Simulation summary

rhombohedral PtCo<sub>3</sub>Ni in R3m, -0.75% axial strain in the [010] direction | HSEsol | N(E) within ~0.2 eV of E<sub>F</sub> 0.368 states/eV per atom | spin polarization around the Fermi energy -33.24 % | max. atomic spin moment m<sub>s</sub> 2.253 μ_B | energy difference ΔE with respect to the unstrained lattice -30.02 meV/atom | tension-positive uniaxial stress -1.561 GPa
tetragonal CuAlS<sub>2</sub> in P4<sub>2</sub>/m | DFT (PBEsol) | electron effective mass 0.57 m_0 [measured: CuAlS2 (I-42d): electron mass = 0.12 m_e (single crystal, exciton reflectivity analysis)]
monoclinic FePd<sub>4</sub>Ni<sub>4</sub> in C2/m | DFT (PBEsol) | polycrystalline longitudinal elastic wave velocity v<sub>l</sub> 5.509 km s⁻¹ | isotropic aggregate V<sub>S</sub> 2.816 km s⁻¹ | elastic Debye temperature θ<sub>D</sub> 404.6 K
NbFePd₄ in Cmmm, #65 | MACE-MPA-0 (machine-learned potential) | B<sub>0</sub> 159 GPa
ZnMn2TiO6 in R3 | DFT-LDA | max. atomic spin moment m<sub>s</sub> 3.880 μ_B
rhombohedral Sb<sub>2</sub>Te<sub>3</sub> in R-3m, same cell size and shape as Pt<sub>2</sub>Te<sub>3</sub> | HSE06+D3(BJ) (remark: doubtful) | N(E) within ~0.2 eV of E<sub>F</sub> 0.325 states/eV per atom
cubic Sr<sub>2</sub>CuSb in Fm-3m | PET-OMat-S (machine-learned potential) | atomic volume 30.5 Å³ per atom
monoclinic Pd<sub>5</sub>P in C2/m, same cell size and shape as Pd<sub>5</sub>As | r2SCAN meta-GGA | N(E) within ~0.4 eV of E<sub>F</sub> 0.573 states/eV per atom